Simulation summary

When PtPd5Ge2Si in Pm (-1% uniaxial strain along [100]) is calculated with GGA-PBE, the unit-cell edge length a is 6.575 Å, the b-axis lattice constant is 3.565 Å, the lattice constant c is 6.674 Å, the ρ is 10.92 g cm⁻³, the mean nearest-neighbour distance is 2.496 Å and the smallest first-neighbour distance of silicon is 2.465 Å.
We ran GGA-PBEsol on In2AlAs2Sb in P3m1 (at 1 GPa) and found that its wavenumber of the lowest-lying optical phonon at the Brillouin zone centre (negative if imaginary) is 31.07 cm^-1.
We ran r²SCAN on K4CoSi2O7 in P-1 and found that its largest local spin magnetic moment μ_spin is 2.620 μB.
We ran HSE on wurtzite AlP in P63mc (+2.25% shear strain between [11-20] and [0001]) and found that its computed VBM–CBM gap is 2.72 eV. When unstrained AlP (zincblende, F-43m) is measured, the band gap is 2.41 eV (298 K, indirect).
When a two-dimensional structure of Ge1 S2 Sn1 is calculated with HSEsol, the computed VBM–CBM gap is 2.03 eV.
When As2 Ga1 In1 in Cm, No. 8 is calculated with GGA-PBE, the minimum nearest-neighbour distance for Ga is 2.474 Å.
We ran PET-OMat-S+D3(BJ) (machine-learned potential) on Al4 As1 P3 in P-4m2, No. 115 (+2.25% biaxial strain in the (001) plane) and found that its V/N is 21.3 A^3/atom.
When Nb1 S5 Ta1 in I4mm, No. 107 (at 3 GPa) is calculated with r²SCAN, the density of states within about 0.2 eV of the Fermi energy is 0.383 states/eV per atom.
We ran PBE+D3(BJ) on S2 W1 in P63/mmc, No. 194 and found that its electron effective mass is 0.50 m0.
When O5 Sn1 W1 in Pmm2, No. 25 is calculated with GGA-PBEsol, the V/N is 14.0 A^3/atom.
We ran GGA-PBE on Ge1 Sb2 Se4 in I-4m2, No. 119 (at 8 GPa) and found that its V/N is 23.7 A^3/atom.
When Ba3SnTi2O9 in Amm2 is calculated with r²SCAN, the ρ is 6.345 g cm⁻³, the mean nearest-neighbour distance is 2.110 Å, the unit-cell edge length a is 12.04 Å, the b-axis lattice constant is 5.773 Å, the lattice constant c is 5.799 Å and the avg. NN distance at the Sn site (6 neighbors) is 2.061 Å.